Calculated properties

With rev-vdW-DF2, we obtain for the reaction MoOCl4* → MoCl4* + O* on Mo(110) precovered with 10.7 NH per nm² (1.12 nm² cell) (remark: this method missed its lab check on clean surfaces' barriers; the layer rearranges into a higher form than its reference, and a lower one may exist) a forward barrier E<sub>a</sub>,fwd, referenced to the adsorbed reactant of 0.77 eV, a saddle-point energy with respect to the gaseous reactant of -2.63 eV and a transition-state energy relative to that on the clean surface, both referenced to the gas phase of 3.29 eV. With rev-vdW-DF2, we obtain for CH<sub>3</sub>NC(CH<sub>3</sub>)NC(ads) → CH<sub>2</sub>NC(CH<sub>3</sub>)NC(ads) + H(ads) on the Ru(0001) surface (remark: this method missed its lab check) a forward barrier E<sub>a</sub>,fwd, referenced to the adsorbed reactant of 0.40 eV. With RPBE//rev-vdW-DF2, we obtain for CFO(ads) → CF(ads) + O(ads) on the Rh(211) surface a forward barrier E<sub>a</sub>,fwd, referenced to the adsorbed reactant of 1.64 eV. Calculations on bond scission in CH<sub>2</sub>C* to give CH<sub>2</sub>* and C* on the C49-TiSi<sub>2</sub>(021) slab terminated by Si atoms (bulk cell with a < c < b) with r2SCAN+rVV10//rev-vdW-DF2 (remark: the same calculation in rev-vdW-DF2 missed its lab check) yield a forward barrier E<sub>a</sub>,fwd, referenced to the adsorbed reactant of 1.03 eV.